First-principles data

Task: estimate the MACE-MPA-0 (machine-learned potential) result for orthorhombic hafnium zirconium tin oxide (Hf₆ZrSnO₁₆) (Amm2) (remark: doubtful: the reference from which the result counts may be unsound).
Answer: energy of mixing from Hf3ZrO8 and Hf3SnO8 in the I-42m structure 6.726 meV/atom